Calculated properties

## BaMg2Sb2 (P-3m1)
r²SCAN+rVV10 results
pressure derivative of the highest mode frequency: 5.2 cm-1/GPa
γi of the highest-frequency mode: 0.87
smallest Gruneisen parameter of phonon modes at 50 cm-1 and above: 0.87
B: 41 GPa

## tetragonal BiLa2 (No. 139)
r²SCAN+rVV10 results
pressure derivative of the highest mode frequency: 5.1 cm-1/GPa
γi of the highest-frequency mode: 2.20
smallest Gruneisen parameter of phonon modes at 50 cm-1 and above: -0.3
B: 49 GPa

## monoclinic Co(C10H8N2)(C2O4) (No. 5)
r²SCAN+rVV10 results
pressure derivative of the highest mode frequency: 6.1 cm-1/GPa
γi of the highest-frequency mode: 0.04
smallest Gruneisen parameter of phonon modes at 50 cm-1 and above: -0.5
B: 20 GPa

## willemite (zinc silicate)
r2SCAN meta-GGA results
pressure derivative of the highest mode frequency: 6.8 cm-1/GPa
γi of the highest-frequency mode: 0.95
smallest Gruneisen parameter of phonon modes at 50 cm-1 and above: -3.5
B: 137 GPa